Calculated properties

PbBaZr2O6 in P4/mmm, no. 123 (uniaxial strain ε = -2% along [100]) was studied in PET-MAD-S 1.6 (machine-learned potential), where its strain energy equals 5.534 meV atom⁻¹ and its σ (uniaxial, tension positive) equals -6.209 GPa. W4MoN5 in P-6m2 (+2% biaxial strain in the (0001) plane) was studied in SevenNet-0 (machine-learned potential), where its strain energy equals 17.20 meV atom⁻¹ and its direction-averaged in-plane stress σip (positive for tension) equals 12.53 GPa.